First-principles data

At the HSE06 level, a vacancy of Zn next to interstitial H in InGaZnO4 (space group P2/m) (Ga and Zn ordered in rows, charge 0, spin 1/2, about C1 symmetry, nucleus: H with 1 O at 0.98 Å, part of the defect, 2.29 Å from the atom with the most spin) (remark: this charge is never the stable one) shows a principal ¹H hyperfine value (smallest in size) of -4.01 MHz, a principal ¹H hyperfine value (middle in size) of -5.92 MHz and a principal ¹H hyperfine value (largest in size) of 10.2 MHz.